Simulation summary

Task: estimate the r2SCAN+rVV10 result for ordered Ba0.5Sr0.5Si2 [C2221].
Answer: ΔH_mix relative to BaSi2 (P4332) and SrSi2 (P4332) 2.558 meV/atom